* α-gallium(III) nitride, arsenic–nitrogen defect pair (As_N–N_i), net magnetization 0 μB (q = +3), 1 μB (q = +2): HISS (remark: it has rearranged away from the named sites; one charge is never the lowest (negative U); one vibration describes it poorly; such barriers missed their lab check, and real ones can be far lower) classical activation energy for hole capture at charge +2, from the CC diagram 0.00 eV